Crystal & Space group & System & Theory & Remark & net magnetization [μ_B/atom] \\
\hline
FeCuSr$_{2}$O$_{3}$S & P4/nmm, tetragonal & (100) facet, 7.7 Å thick & HSE03 & doubtful: a reported test of magnetic order or of stability may not show what is said of it & 0.6 \\
Ni$_{4}$Pt$_{7}$ & P$\bar{1}$, triclinic & (100) facet, 13.6 Å thick & BEEF-vdW & - & 0.5 \\
Rh$_{3}$Cr & I4/mmm, tetragonal & (100) facet, 7.5 Å thick & r²SCAN & - & 0.5 \\
Co$_{2}$CuAs$_{2}$O$_{8}$ & P$\bar{1}$, triclinic & (001) facet, 12.4 Å thick & HSE06 & - & 0.5 \\
AlCrZrC & P$\bar{6}$m2, hexagonal & - & GGA-PBEsol & - & 0.3 \\
Pd$_{2}$Co$_{3}$Fe & P3m1, trigonal & (11$\bar{2}$0) facet, 5.2 Å thick & r²SCAN & - & 1.6 \\
Ga$_{5}$NiIr$_{6}$ & - & (001) film, thickness ≈ 13 Å, indexed as {110} in the underlying cubic cell & TM & - & 0.1 \\
IrK$_{2}$O$_{4}$ & C2/m, monoclinic & (001) facet, 17.4 Å thick & BEEF-vdW & doubtful: the run may have ended in a false, metastable or unconverged electronic or spin state & 0.0 \\
ZnPt$_{5}$Mn$_{2}$ & Pbam, orthorhombic & (100) facet, 5.4 Å thick & HSE06 & - & 1.1 \\
WMnGa$_{2}$O$_{8}$ & Cmmm, orthorhombic & - & EV93 & - & 0.3 \\
Pt$_{3}$Rh$_{2}$Cr & Cm, monoclinic & - & MS-PBEl & - & 0.3 \\
FeCo2Ni5 & Cmmm & - & LDA & - & 1.1 \\